## 4H-SiC(0001), with one H on each top Si atom, after adsorbing 12.2 H per nm², 0.98 nm² supercell
r2SCAN+rVV10 results
remark: a rebuilt layer, which a real surface needn't reach; on the hexagonally stacked one of this polytype's two terraces
avg. Bader partial charge, added H on 1 C: 0.01 e
average H–C bond length of added H bonded to 1 C: 1.092 Å